Simulation summary

An O atom (neighbours Ga at 1.87 Å (which has 4 O), In at 2.15 Å (5 O), In at 2.19 Å (5 O); 2.86 Å from the defect) at an O vacancy (charge 0; the missing O was bonded to 3 In; nearest metals In at 1.8 Å, In at 2.3 Å, In at 2.3 Å, Ga at 3.6 Å and Zn at 3.6 Å) in low-density a-InGaZnO₄ (ρ = 5.53 g/cm³) was studied in r²SCAN with half a core hole (remark: such values missed their lab check; a learned potential made the glass), where its O K-edge XAS onset shift vs. the same atom in the defect-free structure equals -0.70 eV and its O K-edge XANES centroid shift (same atom, with defect minus without) equals -0.08 eV.
Within LAK with a full core hole on r²SCAN geometries, an O atom (neighbours Zn at 1.99 Å (which has 4 O), In at 2.06 Å (4 O), In at 2.18 Å (5 O), In at 2.44 Å (5 O); 2.7 Å from the defect) at an O vacancy (charge 0; the missing O was bonded to 2 In and 1 Zn; nearest metals Zn at 1.6 Å, In at 1.9 Å, In at 2.3 Å, Zn at 2.7 Å and Zn at 3.1 Å) in amorphous indium zinc oxide with an atomic In:Zn ratio of 1:3 (remark: such values missed their lab check; a learned potential made the glass; it may ionize in a larger cell) is found to have an O K-edge XAS onset shift vs. the same atom in the defect-free structure of -0.51 eV and an O K-edge XANES centroid shift (same atom, with defect minus without) of -0.05 eV.